Simulation summary

Within HSE06, substitutional tin (Sn_In) with additional hydrogen near the a-HfO₂/a-In₂O₃ heterointerface (d_int = 3.0 Å (in a-In₂O₃, from interface #1)) (remark: one site in one model; includes a wider rearrangement of the stack; not checked against measurements) is found to have a binding energy (positive if bound) relative to interstitial H 4.9 Å into the amorphous In2O3 (Fermi level at the VBM of amorphous In2O3) of -0.32 eV and a binding energy (positive if bound) relative to interstitial H 4.9 Å into the amorphous In2O3 (Fermi level at mid-gap of amorphous In2O3) of -0.32 eV.